Computed values

With PET-MAD-S 1.6 (machine-learned potential), we obtain for TlAlPo2 (I4/mcm) a polycrystalline shear modulus in the Voigt-Reuss-Hill approximation of 11.28 GPa, a Young's modulus (Voigt–Reuss–Hill average) of 29.08 GPa, a C11 of 30.05 GPa, a C12 of 16.32 GPa, a C13 of 16.23 GPa and a C33 of 56.89 GPa. With DFT (PBEsol), we obtain for the (11-20) surface of La6Co2Ni (P-31m) (10.3 Å film) a surface energy of 0.93 J/m². With hybrid DFT (HSE06), we obtain for YNi2Zn4 (1 0 1) (I4/mmm, tetragonal) (11.7 Å film) a work function Φ of 4.49 eV. Calculations on Ga2V2O7 (1 1 0) (C2/m, monoclinic) (4.9 Å film) with r2SCAN+rVV10 yield a surface energy of 1.09 J/m². Calculations on the (10-10) surface of Mg3RhAg2 (P-3m1) (11.8 Å film) with r2SCAN+D3(BJ)-ATM yield a surface energy of 1.50 J/m². Calculations on zinc on the gallium site in LaAu5Ga2Sn (P4/mmm, tetragonal) (1 in 8) with DFT (r2SCAN) yield a lattice constant a of 4.552 Å, a cell length c of 8.752 Å, an avg. dopant–NN distance (5 neighbors) of 2.554 Å and a change in average atomic volume of -0.085 %. Calculations on the (100) surface of MgZn2Te3 (I-4m2) (4.4 Å film) with DFT (PBEsol) yield a calculated energy gap of 2.30 eV. With BEEF-vdW, we obtain for a neutral yttrium-site vacancy in YCo3Cu2 (P6/mmm, hexagonal) (36-atom cell, from the pure elements) (remark: doubtful: it includes the strain energy of another functional's geometry) a defect formation energy of 3.72 eV. With DFT (PBEsol), we obtain for Zr3Co2Au (P4/mmm) (remark: doubtful: the cells may be in different spin or electronic states, so their differences needn't come from the stated change) a density of electronic states g(E) within roughly 0.4 eV on either side of the Fermi level of 1.099 states/eV per atom. With DFT (r2SCAN), we obtain for a neutral Pd-on-Ga antisite in TaPd9Ga2 (P4/mmm) (48-atom cell) an average nearest-neighbor outward relaxation at the defect site of 0.032 Å and a largest host-atom relaxation distance of 0.053 Å. With HISS, we obtain for a neutral Ni vacancy in NiAl12 (Im-3) (52-atom cell) a density of electronic states g(E) within roughly 0.4 eV on either side of the Fermi level of 0.325 states/eV per atom. With DFT (PBEsol), we obtain for Ba2InGaBi2 (Pm) an E_mix (ref. BaGaBi and BaInBi, both P3m1) of 4.398 meV/atom. Calculations on a neutral scandium-site vacancy in CaScS2 (R-3m, rhombohedral) (28-atom cell, from the pure elements) with hybrid DFT (HSE06) (remark: doubtful: it includes the strain energy of another functional's geometry) yield a defect formation energy of 1.16 eV. Calculations on a neutral oxygen interstitial defect in Mo4AgCuAl10 (Pmmm, orthorhombic) (32-atom cell, from the pure elements) with DFT (PBEsol) yield a defect formation energy of -1.66 eV. With DFT (r2SCAN), we obtain for La2PdCu (Amm2) a ΔH_f of -0.51 eV/atom. With vdW-DF-C09, we obtain for Zr6BSb2 (P-62m, hexagonal) a density of electronic states g(E) within roughly 0.4 eV on either side of the Fermi level of 0.495 states/eV per atom.